DFT results

compound  space group  system  theory  net magnetization [μB per atom]
MnO (manganese monoxide)  R3̄m, no. 166  under uniaxial strain of -1% in the [112̄0] direction  DFT-PBEsol  0.00
AuCoPO4  Cmcm  -  DFT (r2SCAN)  0.00